entrance-channel complex of the protolysis TaBr<sub>5</sub>(g) + CH<sub>3</sub>CH(CH<sub>3</sub>)OH(g) → Ta(CH<sub>3</sub>CH(CH<sub>3</sub>)O)Br<sub>4</sub>(g) + HBr(g), singlet by r2SCAN-D4//ωB97X-D3(BJ) (remark: not checked against measurements) => H<sub>rel</sub> (298 K, separated reactants as zero) -88.4 kJ mol⁻¹
Sn(CH<sub>3</sub>)<sub>3</sub>(OH)···H<sub>2</sub>O precursor complex on the gas-phase protolysis pathway to Sn(CH<sub>3</sub>)<sub>2</sub>(OH)<sub>2</sub> + CH<sub>4</sub>, singlet by PW6B95-D3(BJ)//ωB97X-D3(BJ) (remark: not checked against measurements) => H<sub>rel</sub> (298 K, separated reactants as zero) -28.4 kJ mol⁻¹
initial complex of InH(CH<sub>3</sub>)<sub>2</sub> with BH<sub>3</sub> on the gas-phase ligand-exchange pathway to InH<sub>2</sub>(CH<sub>3</sub>) + BH<sub>2</sub>CH<sub>3</sub>, singlet by PW6B95-D3(BJ)//ωB97X-D3(BJ) (remark: not checked against measurements) => H<sub>rel</sub> (298 K, separated reactants as zero) -149.9 kJ mol⁻¹
the product complex of the gas-phase ligand exchange AlF3 + Ga(CH3)3 → Al(CH3)F2 + Ga(CH3)2F, singlet by PW6B95-D3(BJ)//ωB97X-D3(BJ) (remark: not checked against measurements) => H<sub>rel</sub> (298 K, separated reactants as zero) -162.8 kJ mol⁻¹
post-reactive complex in the gas-phase reaction of CuCl with HBr to give CuBr and HCl, singlet by ωB97M-V//ωB97X-D3(BJ) (remark: not checked against measurements) => H<sub>rel</sub> (298 K, separated reactants as zero) -96.6 kJ mol⁻¹
reactant complex of the gas-phase ligand exchange Hf(N(CH3)2)4 + Al(CH3)2Cl → Hf(N(CH3)2)3Cl + Al(N(CH3)2)(CH3)2, singlet by PW6B95-D3(BJ)//ωB97X-D3(BJ) (remark: not checked against measurements) => H<sub>rel</sub> (298 K, separated reactants as zero) -137.5 kJ mol⁻¹
reactant complex of the gas-phase insertion MoHCp(CO)3 + SiF2 → Mo(SiHF2)Cp(CO)3, singlet by PBE0-D3(BJ)//ωB97X-D3(BJ) (remark: not checked against measurements) => H<sub>rel</sub> (298 K, separated reactants as zero) -34.1 kJ mol⁻¹
intermediate in the gas-phase formation of ScHBr<sub>2</sub> and SiHBrCl<sub>2</sub> from ScBr<sub>3</sub> and SiH<sub>2</sub>Cl<sub>2</sub> via ligand exchange, singlet, with both the old and the new bonds by ωB97M-V//ωB97X-D3(BJ) (remark: not checked against measurements) => H<sub>rel</sub> (298 K, separated reactants as zero) 47.1 kJ mol⁻¹
pre-reactive complex in the gas-phase insertion reaction of MoOCl<sub>4</sub> with GeH<sub>2</sub> to give MoO(GeH<sub>2</sub>Cl)Cl<sub>3</sub>, singlet by ωB97M-V//ωB97X-D3(BJ) (remark: not checked against measurements) => H<sub>rel</sub> (298 K, separated reactants as zero) -76.6 kJ mol⁻¹
reactant complex of the gas-phase ligand exchange Ir(cod)Cp + AlCl3 → Ir(cod)Cl + AlCpCl2, singlet; cod: 1,5-cyclooctadiene by PW6B95-D3(BJ)//ωB97X-D3(BJ) (remark: not checked against measurements) => H<sub>rel</sub> (298 K, separated reactants as zero) -72.0 kJ mol⁻¹
post-reaction complex of the ligand exchange CoCl<sub>2</sub> + SiH<sub>2</sub>I<sub>2</sub> → CoClI + SiH<sub>2</sub>ClI in the gas phase, quartet by r2SCAN-D4//ωB97X-D3(BJ) (remark: not checked against measurements) => H<sub>rel</sub> (298 K, separated reactants as zero) -80.8 kJ mol⁻¹
intermediate in the gas-phase formation of WH<sub>2</sub>F<sub>4</sub> and BH<sub>2</sub>F from WHF<sub>5</sub> and BH<sub>3</sub> via ligand exchange, singlet, with both the old and the new bonds by PBE0-D3(BJ)//ωB97X-D3(BJ) (remark: not checked against measurements) => H<sub>rel</sub> (298 K, separated reactants as zero) -113.2 kJ mol⁻¹
Al(CH<sub>3</sub>O)<sub>2</sub>Cl···CH<sub>3</sub>OH precursor complex on the gas-phase protolysis pathway to Al(CH<sub>3</sub>O)<sub>3</sub> + HCl, singlet by PW6B95-D3(BJ)//ωB97X-D3(BJ) (remark: not checked against measurements) => H<sub>rel</sub> (298 K, separated reactants as zero) -107.5 kJ mol⁻¹
the reactant complex of the gas-phase oxidative addition RhCl(PF3) + HBr → RhHBrCl(PF3), triplet by ωB97M-V//ωB97X-D3(BJ) (remark: not checked against measurements) => H<sub>rel</sub> (298 K, separated reactants as zero) -48.1 kJ mol⁻¹
reactant complex of the gas-phase protolysis TaH2Cp2I + HI → TaHCp2I2 + H2, singlet by PW6B95-D3(BJ)//ωB97X-D3(BJ) (remark: not checked against measurements) => H<sub>rel</sub> (298 K, separated reactants as zero) -30.8 kJ mol⁻¹
the product complex of the gas-phase protolysis Nb((CH3)3CN)(N(CH3)2)3 + H2O2 → Nb((CH3)3CN)(N(CH3)2)2(OOH) + HN(CH3)2, singlet by PW6B95-D3(BJ)//ωB97X-D3(BJ) (remark: not checked against measurements) => H<sub>rel</sub> (298 K, separated reactants as zero) -121.8 kJ mol⁻¹